DFT results

With PBEsol, we obtain for Si: the Si(001) surface with 2 N and 2 H added, structure 6a254e an energy referenced to the starting point of 0.12 eV. With r2SCAN, we obtain for HfO2: monoclinic HfO2 with 2 C and 2 F added, and 2 O removed, structure 67fd87 an energy referenced to the starting point of -1.26 eV. With PBEsol, we obtain for Ru: the Ru(0001) surface with 3 N and 2 H added, structure 7b60a3 an energy referenced to the starting point of -0.36 eV. With PBEsol, we obtain for SiO<sub>2</sub> (α-quartz) + 1 C + 2 O + 1 H − 1 Si (net charge +1, structure no. 667674) an energy referenced to the starting point of -1.10 eV. Calculations on ZrO2: monoclinic ZrO2 with 1 N and 3 H added, and 2 O removed, in charge state +2, structure 83e433 with PBEsol yield an energy referenced to the starting point of -0.63 eV. With PBEsol, we obtain for Al2O3: α-Al2O3 with 1 Hf and 1 Mg added, and 3 Al removed, in charge state −1, structure e86e13 an energy referenced to the starting point of 0.20 eV. With PBEsol, we obtain for SiC: 4H-SiC with 2 C added and 1 Si removed, structure be7b9d an energy referenced to the starting point of -3.75 eV.